At the r2SCAN-D4//ωB97X-D3(BJ) level, gaseous NbI⁻ (sextet, anion of: niobium monoiodide) (remark: a ground state's spin is unsure) shows an electronic energy of the S = 3/2 state relative to the S = 5/2 state of 0.62 eV.

At the PBE0-D3(BJ)//ωB97X-D3(BJ) level, gaseous Cr(PF3)⁻ (sextet, anion of: (trifluorophosphine)chromium) (remark: the quartet is spin-contaminated, so the true gap may differ much) shows an electronic energy of the S = 3/2 state relative to the S = 5/2 state of 0.47 eV.

According to B2GP-PLYP-D3(BJ)//ωB97X-D3(BJ), gaseous Mo(CO)(N2)⁺ (sextet, cation of: carbonyl(dinitrogen)molybdenum) has an electronic energy of the S = 3/2 state relative to the S = 5/2 state of 0.59 eV.

According to B2GP-PLYP-D3(BJ)//ωB97X-D3(BJ), gaseous Fe(dmbd)⁻ (sextet, anion of: (2,3-dimethylbutadiene)iron) (remark: the quartet is spin-contaminated, so the true gap may differ much; a ground state's spin is unsure; the ion may have a lower form) has an electronic energy of the S = 3/2 state relative to the S = 5/2 state of 0.16 eV.